Computed values

crystal	space group	method	birefringence at 589 nm, if that lies below the direct gap	refractive index at 589 nm, if that lies below the direct gap
Al2MoO6	P42/mnm	r2SCAN with independent particles and G0W0's gap, at 589 nm	0.145	2.39